a-Si0.44Ta0.4La0.16O1.846N0.183 | HSE06 (remark: a learned potential made the glass) | calculated gap with tail states: 4.323 eV
a-Sn14Ge23Si6Te57 | r²SCAN+rVV10 (remark: a learned potential made the glass) | harmonic heat capacity (500 K): 0.229 J/(g K) | harmonic heat capacity (600 K): 0.229 J/(g K)